DFT results

compound & symmetry & case & theory & remark & result \\
\hline
α-tin & Fd-3m & +0.75% biaxial strain parallel to (110) & PET-OMAD-S (machine-learned potential) & - & total energy per atom referenced to zero strain 0.948 meV atom⁻¹; average in-plane normal stress (+ tensile, − compressive) 0.578 GPa \\
wurtzite SiGe & P63mc & +2.4% biaxial strain parallel to (0001) & Tersoff (force field) & - & total energy per atom referenced to zero strain 14.72 meV atom⁻¹; average in-plane normal stress (+ tensile, − compressive) 4.451 GPa \\
fluorite-type cobalt disilicide & Fm-3m & under uniaxial strain of -1% in the [001] direction & PET-OMat-S (machine-learned potential) & - & total energy per atom referenced to zero strain 0.728 meV atom⁻¹; σ (uniaxial, tension positive) -1.901 GPa \\
Si2GeSn & Pmm2 & +2.25% biaxial (001) strain at constant perpendicular cell length & DFT-LDA & - & total energy per atom referenced to zero strain 11.74 meV atom⁻¹; average in-plane normal stress (+ tensile, − compressive) 3.432 GPa \\
w-boron nitride & - & -3.6% biaxial (10-10) strain at constant perpendicular cell length & r2SCAN meta-GGA & - & total energy per atom referenced to zero strain 57.20 meV atom⁻¹; average in-plane normal stress (+ tensile, − compressive) -45.70 GPa \\
2H-MoSSe & P63mc & +2% biaxial (0001) strain at constant perpendicular cell length & GFN1-xTB (tight binding) & doubtful: it relaxed to a cell whose proportions differ from the given one's by over 8% & total energy per atom referenced to zero strain 7.871 meV atom⁻¹; average in-plane normal stress (+ tensile, − compressive) 3.216 GPa \\
cooperite (platinum(II) sulfide) & - & -3% biaxial strain parallel to (001) & DFT (PBE) & - & total energy per atom referenced to zero strain 16.91 meV atom⁻¹; average in-plane normal stress (+ tensile, − compressive) -4.684 GPa \\
CdZnS2 & P-4m2 & +1.2% biaxial strain in the (001) plane & PET-OMAD-S+D3(BJ) (machine-learned potential) & - & total energy per atom referenced to zero strain 1.218 meV atom⁻¹; average in-plane normal stress (+ tensile, − compressive) 0.765 GPa \\
zinc-blende indium phosphide & F-43m & under uniaxial strain of -0.75% in the [001] direction & GFN1-xTB (tight binding) & - & total energy per atom referenced to zero strain 0.217 meV atom⁻¹; σ (uniaxial, tension positive) -0.361 GPa \\
wurtzite zinc oxide & P63mc & +1.2% biaxial strain parallel to (0001) & PET-MAD-S 1.6 (machine-learned potential) & - & total energy per atom referenced to zero strain 2.337 meV atom⁻¹; average in-plane normal stress (+ tensile, − compressive) 2.622 GPa \\
rock-salt PbSe & Fm-3m & -3% uniaxial strain along [001], other dimensions held & DFT-LDA & - & total energy per atom referenced to zero strain 12.66 meV atom⁻¹; σ (uniaxial, tension positive) -5.382 GPa \\
AlInN2 & R-3m & +3.38% shear deformation between [1-100] and [0001] & DFT-LDA & - & total energy per atom referenced to zero strain 4.746 meV atom⁻¹; shearing stress (τ) 4.405 GPa \\
antifluorite lithium oxide & - & +1.2% biaxial strain parallel to (111) & PET-OMat-S (machine-learned potential) & - & total energy per atom referenced to zero strain 1.328 meV atom⁻¹; average in-plane normal stress (+ tensile, − compressive) 2.090 GPa \\
potassium tantalate (KTaO3) & Pm-3m & +2% biaxial strain parallel to (001) & DFT (PBEsol) & - & total energy per atom referenced to zero strain 14.47 meV atom⁻¹; average in-plane normal stress (+ tensile, − compressive) 9.009 GPa \\
cubic zinc selenide & - & +1% biaxial strain parallel to (111) & DFT (PBE) & - & total energy per atom referenced to zero strain 1.675 meV atom⁻¹; average in-plane normal stress (+ tensile, − compressive) 1.147 GPa \\
GaInN2 & R3m & under uniaxial strain of +0.5% in the [0001] direction & GFN1-xTB (tight binding) & - & total energy per atom referenced to zero strain 0.120 meV atom⁻¹; σ (uniaxial, tension positive) 0.553 GPa \\
nickel monoboride (NiB) & Cmcm & -0.8% biaxial strain parallel to (100) & PET-OMAD-S (machine-learned potential) & - & total energy per atom referenced to zero strain 1.126 meV atom⁻¹; average in-plane normal stress (+ tensile, − compressive) -2.944 GPa \\
3C-silicon carbide & F-43m & -1.2% biaxial strain parallel to (001) & MEAM (force field) & - & total energy per atom referenced to zero strain 4.121 meV atom⁻¹; average in-plane normal stress (+ tensile, − compressive) -5.380 GPa \\
InBN2 & P-4m2 & -0.5% biaxial strain parallel to (001) & DFT (PBE) & - & total energy per atom referenced to zero strain 0.546 meV atom⁻¹; average in-plane normal stress (+ tensile, − compressive) -1.725 GPa \\
Ge3Si & P3m1 & -4.5% biaxial strain parallel to (0001) & PET-OMat-S+D3(BJ) (machine-learned potential) & - & total energy per atom referenced to zero strain 53.03 meV atom⁻¹; average in-plane normal stress (+ tensile, − compressive) -9.120 GPa \\
Ga2AlAs3 & I-4m2 & +1.5% uniaxial strain along [100] & GFN1-xTB (tight binding) & - & total energy per atom referenced to zero strain 1.163 meV atom⁻¹; σ (uniaxial, tension positive) 1.044 GPa \\
TiP-type zirconium monoarsenide & - & +1.2% biaxial strain parallel to (0001) & MACE-MPA-0 (machine-learned potential) & - & total energy per atom referenced to zero strain 2.902 meV atom⁻¹; average in-plane normal stress (+ tensile, − compressive) 1.848 GPa \\
hexagonal diamond silicon & P63/mmc & +3% biaxial (0001) strain at constant perpendicular cell length & PW91 & - & total energy per atom referenced to zero strain 24.64 meV atom⁻¹; average in-plane normal stress (+ tensile, − compressive) 5.886 GPa \\
B3 aluminum phosphide & - & -4.5% biaxial strain parallel to (001) & DFT (PBE) & - & total energy per atom referenced to zero strain 36.66 meV atom⁻¹; average in-plane normal stress (+ tensile, − compressive) -6.564 GPa \\
SiSn & P-6m2 & +1.5% biaxial strain parallel to (0001) & DFT (PBE) & - & total energy per atom referenced to zero strain 5.080 meV atom⁻¹; average in-plane normal stress (+ tensile, − compressive) 1.822 GPa \\
A7 antimony & - & under uniaxial strain of +1% in the [1-100] direction & PBE+D3(BJ) & - & total energy per atom referenced to zero strain 0.485 meV atom⁻¹; σ (uniaxial, tension positive) 0.542 GPa \\
zinc-blende boron phosphide & F-43m & +3% biaxial (001) strain at constant perpendicular cell length & GFN1-xTB (tight binding) & - & total energy per atom referenced to zero strain 24.95 meV atom⁻¹; average in-plane normal stress (+ tensile, − compressive) 10.46 GPa \\
hexagonal rhenium diboride & - & under uniaxial strain of +0.5% in the [0001] direction & PET-OMAD-S (machine-learned potential) & - & total energy per atom referenced to zero strain 0.603 meV atom⁻¹; σ (uniaxial, tension positive) 4.176 GPa \\
GaYN2 & P3m1 & -2.25% biaxial (11-20) strain at constant perpendicular cell length & DFT-LDA & - & total energy per atom referenced to zero strain 14.78 meV atom⁻¹; average in-plane normal stress (+ tensile, − compressive) -7.517 GPa \\
PdK2C2 & P-3m1 & +1.5% axial strain along [0001] at fixed cross-section & DFT (PBEsol) & - & total energy per atom referenced to zero strain 4.265 meV atom⁻¹; σ (uniaxial, tension positive) 3.842 GPa \\
zinc-blende gallium arsenide & F-43m & under uniaxial strain of -2.4% in the [110] direction & DFT-LDA & - & total energy per atom referenced to zero strain 4.993 meV atom⁻¹; σ (uniaxial, tension positive) -3.045 GPa \\
half-Heusler NiScSb & - & under uniaxial strain of -1.2% in the [001] direction & DFT (PBEsol) & - & total energy per atom referenced to zero strain 1.656 meV atom⁻¹; σ (uniaxial, tension positive) -2.352 GPa \\